Simulation summary

compound; symmetry; functional; result
BaCd2Ti2O7; #44; r2SCAN meta-GGA; "V_zz(Ba) -3.39 ×10²¹ V/m²; EFG asymmetry (Ba) 0.28; magnitude of the Ba quadrupole coupling constant 19.3 MHz; highest-frequency Ba NQR line 9.80 MHz; V_zz(Cd) -7.95 ×10²¹ V/m²; EFG asymmetry (Cd) 0.41"
Pb9O4Br10; P4/n; r2SCAN+rVV10; "V_zz(O) 1.30 ×10²¹ V/m²; EFG asymmetry (O) 0.38; magnitude of the O quadrupole coupling constant 0.804 MHz; highest-frequency O NQR line 0.235 MHz"
Ba2MgRh2; #71; r2SCAN meta-GGA; "V_zz(Ba) -9.75 ×10²¹ V/m²; EFG asymmetry (Ba) 0.38; magnitude of the Ba quadrupole coupling constant 55.6 MHz; highest-frequency Ba NQR line 28.5 MHz; V_zz(Mg) 2.78 ×10²¹ V/m²; EFG asymmetry (Mg) 0.74"
CsCdScO3; Cmcm; r2SCAN meta-GGA; "V_zz(Cs) 17.3 ×10²¹ V/m²; EFG asymmetry (Cs) 0.03; magnitude of the Cs quadrupole coupling constant 1.43 MHz; highest-frequency Cs NQR line 0.307 MHz; V_zz(Cd) 2.47 ×10²¹ V/m²; EFG asymmetry (Cd) 0.85"
Zr2Mo; #227; r2SCAN meta-GGA; "V_zz(Mo) -4.41 ×10²¹ V/m²; EFG asymmetry (Mo) 0.00; magnitude of the Mo quadrupole coupling constant 2.34 MHz; highest-frequency Mo NQR line 0.703 MHz"
WMo3Te4S4; #187; r2SCAN+rVV10; "V_zz(W) -20.3 ×10²¹ V/m²; EFG asymmetry (W) 0.00"
Hf3NbZn4; P4/mmm; r2SCAN meta-GGA; "V_zz(Nb) -0.88 ×10²¹ V/m²; EFG asymmetry (Nb) 0.00; magnitude of the Nb quadrupole coupling constant 6.81 MHz; highest-frequency Nb NQR line 1.13 MHz"
Ag2Zn3Ga3; #12; r2SCAN meta-GGA; "V_zz(Ag) -5.23 ×10²¹ V/m²; EFG asymmetry (Ag) 0.93"
Lu(TeO3)Br; #62; r2SCAN meta-GGA; "V_zz(Lu) -22.8 ×10²¹ V/m²; EFG asymmetry (Lu) 0.25; magnitude of the Lu quadrupole coupling constant 1925 MHz; highest-frequency Lu NQR line 410 MHz; V_zz(Te) -45.7 ×10²¹ V/m²; EFG asymmetry (Te) 0.32"
AgAu12Al6; R-3; r2SCAN meta-GGA; "V_zz(Ag) 5.02 ×10²¹ V/m²; EFG asymmetry (Ag) 0.00; V_zz(Al) -2.42 ×10²¹ V/m²; EFG asymmetry (Al) 0.93; magnitude of the Al quadrupole coupling constant 8.60 MHz; highest-frequency Al NQR line 2.30 MHz"
TaCrAlC; #186; r2SCAN meta-GGA; "V_zz(C) 0.45 ×10²¹ V/m²; EFG asymmetry (C) 0.14"
Li2PtSi3; #194; r2SCAN meta-GGA; "V_zz(Li) 0.07 ×10²¹ V/m²; EFG asymmetry (Li) 0.00; magnitude of the Li quadrupole coupling constant 0.071 MHz; highest-frequency Li NQR line 0.036 MHz; V_zz(Si) -1.33 ×10²¹ V/m²; EFG asymmetry (Si) 0.20"
Nb3PdC; #63; r2SCAN meta-GGA; "V_zz(Pd) -8.83 ×10²¹ V/m²; EFG asymmetry (Pd) 0.87; magnitude of the Pd quadrupole coupling constant 141 MHz; highest-frequency Pd NQR line 38.0 MHz; V_zz(C) 0.34 ×10²¹ V/m²; EFG asymmetry (C) 0.21"
CaSc4Zn5; #123; r2SCAN meta-GGA; "V_zz(Ca) -2.14 ×10²¹ V/m²; EFG asymmetry (Ca) 0.00; magnitude of the Ca quadrupole coupling constant 2.11 MHz; highest-frequency Ca NQR line 0.451 MHz"
Na2Pd(SeO4)2; #2; r2SCAN meta-GGA; "V_zz(Na) 0.83 ×10²¹ V/m²; EFG asymmetry (Na) 0.57; magnitude of the Na quadrupole coupling constant 2.10 MHz; highest-frequency Na NQR line 1.10 MHz; V_zz(Se) -6.35 ×10²¹ V/m²; EFG asymmetry (Se) 0.75"
AuGa2Te4; #111; r2SCAN+rVV10; "V_zz(Ga) 1.40 ×10²¹ V/m²; EFG asymmetry (Ga) 0.21; magnitude of the Ga quadrupole coupling constant 5.78 MHz; highest-frequency Ga NQR line 2.91 MHz; V_zz(Te) -16.6 ×10²¹ V/m²; EFG asymmetry (Te) 0.57"
ZrRhGe; #62; r2SCAN meta-GGA; "V_zz(Zr) -3.93 ×10²¹ V/m²; EFG asymmetry (Zr) 0.02; magnitude of the Zr quadrupole coupling constant 16.7 MHz; highest-frequency Zr NQR line 5.02 MHz; V_zz(Rh) -3.24 ×10²¹ V/m²; EFG asymmetry (Rh) 0.77"
TiWB; #63; r2SCAN meta-GGA; "V_zz(Ti) 1.16 ×10²¹ V/m²; EFG asymmetry (Ti) 0.12; magnitude of the Ti quadrupole coupling constant 6.93 MHz; highest-frequency Ti NQR line 1.48 MHz; V_zz(W) 5.94 ×10²¹ V/m²; EFG asymmetry (W) 0.38"
RbCd(SO4)2; #147; r2SCAN meta-GGA; "V_zz(S) -1.87 ×10²¹ V/m²; EFG asymmetry (S) 0.00; magnitude of the S quadrupole coupling constant 3.13 MHz; highest-frequency S NQR line 1.57 MHz"
Hf2ZrNiRh2Al3; #38; r2SCAN meta-GGA; "V_zz(Hf) 12.7 ×10²¹ V/m²; EFG asymmetry (Hf) 0.25; magnitude of the Hf quadrupole coupling constant 1034 MHz; highest-frequency Hf NQR line 220 MHz; V_zz(Zr) 4.87 ×10²¹ V/m²; EFG asymmetry (Zr) 0.44"
ScGeO; #129; r2SCAN meta-GGA; "V_zz(Sc) 2.48 ×10²¹ V/m²; EFG asymmetry (Sc) 0.00; magnitude of the Sc quadrupole coupling constant 13.2 MHz; highest-frequency Sc NQR line 2.83 MHz; V_zz(Ge) -10.7 ×10²¹ V/m²; EFG asymmetry (Ge) 0.00"
VCr2PtN; #123; r2SCAN meta-GGA; "V_zz(V) -8.83 ×10²¹ V/m²; EFG asymmetry (V) 0.00; magnitude of the V quadrupole coupling constant 11.1 MHz; highest-frequency V NQR line 2.38 MHz; V_zz(Cr) -4.56 ×10²¹ V/m²; EFG asymmetry (Cr) 0.06"
K3SrMg2Cl9; #164; r2SCAN+rVV10; "V_zz(Sr) -4.08 ×10²¹ V/m²; EFG asymmetry (Sr) 0.00; magnitude of the Sr quadrupole coupling constant 30.1 MHz; highest-frequency Sr NQR line 5.02 MHz; V_zz(Mg) 0.077 ×10²¹ V/m²; EFG asymmetry (Mg) 0.00"
GeSb3Se6; #146; r2SCAN+rVV10; "V_zz(Ge) 0.16 ×10²¹ V/m²; EFG asymmetry (Ge) 0.00; magnitude of the Ge quadrupole coupling constant 0.774 MHz; highest-frequency Ge NQR line 0.129 MHz"
K3Sr2UTe6; #12; r2SCAN+rVV10; "V_zz(Sr) 1.15 ×10²¹ V/m²; EFG asymmetry (Sr) 0.17; magnitude of the Sr quadrupole coupling constant 8.48 MHz; highest-frequency Sr NQR line 1.41 MHz"
Ca5Sb3O; #140; r2SCAN+rVV10; "V_zz(O) -0.42 ×10²¹ V/m²; EFG asymmetry (O) 0.00; magnitude of the O quadrupole coupling constant 0.260 MHz; highest-frequency O NQR line 0.078 MHz"
BaFe4Sb2O12; #87; r2SCAN+U; "V_zz(Ba) 13.1 ×10²¹ V/m²; EFG asymmetry (Ba) 0.00; magnitude of the Ba quadrupole coupling constant 74.8 MHz; highest-frequency Ba NQR line 37.4 MHz; V_zz(Fe) 2.85 ×10²¹ V/m²; EFG asymmetry (Fe) 0.54"
CaRu2Si2; Fddd; r2SCAN meta-GGA; "V_zz(Ca) 2.79 ×10²¹ V/m²; EFG asymmetry (Ca) 0.68; magnitude of the Ca quadrupole coupling constant 2.75 MHz; highest-frequency Ca NQR line 0.561 MHz; V_zz(Ru) 11.1 ×10²¹ V/m²; EFG asymmetry (Ru) 0.06"
Ba2SrGe2; P4/mbm; r2SCAN meta-GGA; "V_zz(Ba) 10.6 ×10²¹ V/m²; EFG asymmetry (Ba) 0.24; magnitude of the Ba quadrupole coupling constant 60.7 MHz; highest-frequency Ba NQR line 30.7 MHz; V_zz(Sr) 7.89 ×10²¹ V/m²; EFG asymmetry (Sr) 0.00"
Ni2IrPd; #123; r2SCAN meta-GGA; "V_zz(Ni) 1.76 ×10²¹ V/m²; EFG asymmetry (Ni) 0.00; magnitude of the Ni quadrupole coupling constant 6.90 MHz; highest-frequency Ni NQR line 3.45 MHz; V_zz(Pd) 1.46 ×10²¹ V/m²; EFG asymmetry (Pd) 0.00"
V4MnGa; P4/mmm; r2SCAN meta-GGA; "V_zz(Mn) -3.19 ×10²¹ V/m²; EFG asymmetry (Mn) 0.00; magnitude of the Mn quadrupole coupling constant 25.5 MHz; highest-frequency Mn NQR line 7.64 MHz; V_zz(Ga) -4.70 ×10²¹ V/m²; EFG asymmetry (Ga) 0.00"
YTiRh2; #123; r2SCAN meta-GGA; "V_zz(Y) -9.30 ×10²¹ V/m²; EFG asymmetry (Y) 0.00; V_zz(Ti) 0.38 ×10²¹ V/m²; EFG asymmetry (Ti) 0.00; magnitude of the Ti quadrupole coupling constant 2.30 MHz; highest-frequency Ti NQR line 0.492 MHz"